First-principles data

With GGA-PBEsol, we obtain for a (110)-oriented surface of tin germanide SnGe₂ [Imma] (slab thickness 4.0 Å, H-passivated) a surface formation energy with respect to the bulk and H₂ molecules of 0.382 J/m2.